F on O's site in amorphous InGaZnO4 of low density (5.24 g/cm³), at an O site originally bonded to Ga at 1.82 Å, In at 2.15 Å, In at 2.19 Å by DD-PBE0 (remark: a learned potential made the glass; not checked against measurements; one site in one model) -> Fermi level, counted upwards from the conduction band minimum, at which the ion takes two electrons and parts into a neutral O vacancy and a distant ion (charge +1) 0.09 eV
O-site Cl dopant in amorphous InGaZnO (In/Ga/Zn = 2/1/2), at an O site originally bonded to Zn at 1.88 Å, Ga at 2.07 Å, In at 2.16 Å, In at 2.34 Å by HISS (remark: a learned potential made the glass; not checked against measurements; one site in one model; includes a lasting rearrangement of the glass) -> Fermi level, counted upwards from the conduction band minimum, at which the ion takes two electrons and parts into a neutral O vacancy and a distant ion (charge +1) 0.52 eV